First-principles data

1. CaLa4O2N3 [R-3m]: r²SCAN+rVV10 bulk elastic modulus 124 GPa
2. Ca3Mg5S8 [R-3m]: DD-r²SCANH DD-r2SCANH minimum direct gap minus fundamental gap 0.00 eV
3. SmRu2Si2(101) [Pnma]: DFT (r2SCAN) surface energy γ 1.86 J m-2
4. Ir2Si [Fm-3m], slab: large: DFT (r2SCAN) (remark: −0.66 eV on another face) *H2O adsorption energy ΔE from r2SCAN -0.44 eV
5. ReAl [P4/nmm]: DFT (r2SCAN) shear modulus G 161 GPa, Young's modulus 394 GPa
6. Ti5N4 [I4/m]: a learned potential, quasi-harmonic to first order, on a structure that the potential relaxed and DFT didn't orientationally averaged coefficient of linear thermal expansion α at room temperature from a machine-learned interatomic potential 5.7 ppm/°C, average linear CTE (300–1000 K, MLIP) 7.1 ppm/°C, Grüneisen γ (300 K, ML potential) 1.41, thermal pressure coefficient αK_T at room temperature (MLIP) 4.07 MPa/K, axial thermal expansivity along a at room temperature using a machine-learned force field 7.1 ppm/°C, coefficient of thermal expansion in the b direction at room temperature calculated with a machine learning interatomic potential 7.1 ppm/°C
7. Ti4Os5Ge(011) [P21/m]: DFT (r2SCAN) surface energy γ 3.10 J m-2
8. Na2S2O7(010) [P-1]: DFT (r2SCAN) surface energy γ 0.26 J m-2